First-principles data

Crystal; Space group; Method; Remark; Magnetic moment [Bohr magnetons per atom]
Bi2 Cd2 Mg1; P-3m1; r²SCAN; -; 0.00
Ba2 Co1 O6 Tc1; Fm-3m; r2SCAN+U; -; 0.00
B2 Mn1 O4; I422; r2SCAN+U; -; 0.00
GdV2B6; P6/mmm; GGA-PBE; -; 0.00
Ce1 K1 S2; R-3m; r²SCAN; -; 0.25
Ba4 Fe4 O9; Cmmm; r2SCAN+U; -; 0.00
Cr1 Na3 P2; Ibam; r2SCAN+rVV10; -; 0.50
Li5 Ni3 O8; Cm; r²SCAN; -; 0.00
rubidium manganate; C2/m; r2SCAN+U; the magnetic order is undecided; 0.14
O3 Pt1 Ra1; P63mc; vdW-DF3-opt2; -; 0.00
Ba2 Gd1 K1 Se4; Cmcm; r2SCAN+rVV10; -; 0.00
Co5 La2; R-3m; r²SCAN; -; 0.27
K1 Ni1 O4 Ru1; Pm; HSE06; -; 0.14
Mn1 Nb1 Ni2 Sb2; P-4m2; r²SCAN; -; 0.89
Al1 Ni2; P-3m1; r²SCAN; -; 0.00
scheelite-type NH4ReO4; I41/a; r2SCAN+rVV10; -; 0.00
Sr(OH)2·2H2O; Cm; r²SCAN; -; 0.00
Cu3 Li3 O8 V2; Pm; r²SCAN; -; 0.00
NaH2P3O6F6; Cc; r2SCAN+rVV10; -; 0.00
F6 Fe1 K1 Pd1; Pmna; r2SCANh; -; 0.00
F4 Li4 Ni3 O3; I4/mmm; r2SCAN+U; -; 0.00
KLaThTe4; I212121; r2SCAN+rVV10; -; 0.00
Gd1 H5 Y2; I-4m2; r²SCAN; -; 0.00
Co1 Ga4; I4/mmm; r²SCAN; -; 0.00